DFT results

Calculations on Ca₂GeO₁₀Si₃ (space group P1̄) with DFT (PBEsol) yield a polycrystalline transverse sound velocity of 4.166 km s⁻¹ and a Debye temperature from elastic constants of 634.3 K.
With r2SCAN meta-GGA, we obtain for BiNa₂O₄Y (space group P2/m) (2.5 GPa) a wavenumber of the lowest-lying optical phonon at the Brillouin zone centre (negative if imaginary) of 54.35 cm-1, an average ε_∞ of 4.202 and a polarization-averaged long-wavelength refractive index of 2.050.
Calculations on Cs₄HgP₂ (space group R3̄m) with r2SCAN meta-GGA yield a hole eff. mass (directional harmonic avg.) of 1.260 mₑ.
With r2SCAN meta-GGA, we obtain for K4SeTe (space group R-3m) a ΔH_f of -1.3 eV atom⁻¹.
With DFT (PBEsol), we obtain for Al₂In₃P₄Sb (space group R3m) a calculated electronic band gap of 0.0 eV.
With BEEF-vdW, we obtain for L12 Ir₃V (3 GPa) (remark: without LO-TO splitting) a top zone-centre optical mode of 180 cm-1.
Calculations on Au₅Pb (space group R32) with OFR2 yield a DOS within ~0.2 eV of E_F of 0.285 states/eV per atom.
Calculations on CN₂Zr₃ (space group Immm) with DFT (PBEsol) (remark: without LO-TO splitting) yield a top zone-centre optical mode of 582 cm-1.